Task: estimate the PET-MAD-S 1.6 (machine-learned potential) result for PtTaTe4 (P2/m) (remark: doubtful: it includes the strain energy of another functional's geometry).
Answer: heat of formation -0.31 eV/atom